Computed values

Al4ZnNi2Ti (space group I4/mmm) | r2SCAN | lattice constant a: 3.915 Å | lattice constant c: 14.12 Å
K2TlPO4 (space group Imm2), (100) surface, 14.2 Å film | HSE06 | mean distance to the nearest neighbour: 1.919 Å | distance between the film's outermost nuclei: 13.48 Å | shortest distance between two atoms: 1.520 Å
Sr2PbO4-type SnCd2O4, Mo(Sn) defect, 1 in every 4 substituted | WC (remark: doubtful: the moment doesn't fit the electron count, so bands are partly filled on this k-mesh) | net spin moment of the cell: 1.519 μB | largest spin moment on one atom: 1.190 μB
(010)-oriented CrWO4 surface (space group Cmmm), t_film = 6.7 Å | r2SCAN (remark: not the ground state) | net moment: 0.7 μB/atom
Ti3Ru4Zn (space group R-3m) | PET-MAD-S 1.6 (machine-learned potential) (remark: without LO-TO splitting) | top optical phonon: 282 cm-1
(11-20)-oriented AuMgP surface (space group P3m1), t_film = 4.1 Å | r2SCAN (remark: doubtful: it includes the strain energy of another functional's geometry) | surface energy: 0.6 J/m2
(001)-oriented TlCsF2 surface (space group C2/m), t_film = 10.8 Å | HSE06 | electron affinity: 1.4 eV
Cr3Ge (space group Pm-3n), Mg substituting for Ge, 1 in 8 | SevenNet-l3i5 (machine-learned potential) | substitution energy: 1.7 eV
(10-10)-oriented Al3IrHf2 surface (space group P63/mmc), t_film = 9.0 Å | r2SCAN | surface energy: 1.8 J/m2
GaAuZr6 (space group Pm-3), Al(Ga) defect, 1 in every 4 substituted | HSE06 | density of states within about 0.4 eV of the Fermi level: 0.700 states/eV per atom
AlTa3C (space group Cmcm), Hf(Ta) defect (15-fold site), 16.7% Hf substitution | PBEsol | density of states within about 0.4 eV of the Fermi level: 0.424 states/eV per atom
Pb2Na2S3 (space group P-1), Sn(Pb) defect, 1 in every 10 substituted | r2SCAN | substitution energy: 0.4 eV